Calculated properties

We ran PBEsol+D3(BJ) on KNa2Bi (Fm-3m) (cell parameters taken from KNa2Sb) and found that its bulk modulus is 26 GPa.
When Na4TlI5 (Immm) is calculated with DFT (PBEsol), the bulk modulus is 17 GPa.
We ran hybrid DFT (HSE06) on ZrNbGe2Sb2 (P4mm) and found that its bulk modulus is 123 GPa.
When SrLaIr4Ge4 (Cmmm) is calculated with DFT (r2SCAN), the bulk modulus is 124 GPa.
When InAl2NP2 (P3m1) is calculated with DFT (PBEsol), the bulk modulus is 96 GPa.
We ran optB88-vdW on SnGeSeTe (Pmc21) and found that its bulk modulus is 22 GPa.
When SrAgSb (P-6m2) is calculated with DFT (PBEsol), the bulk modulus is 49 GPa.
We ran N12 on Na2ZnSiSe4 (I-42m) and found that its bulk modulus is 30 GPa.